DFT results

| crystal | symmetry | method | incompressibility [GPa] |
|---|---|---|---|
| Nd5Mg2 | C2/c | r2SCAN+rVV10 | 35 |
| LiGaO₂ | Pna2₁, #33 | r2SCAN+rVV10 | 98 |
| CsCuSe2 | P21/c | r²SCAN | 23 |
| LiPdAl₂ | Fm3̄m, #225 | r²SCAN | 115 |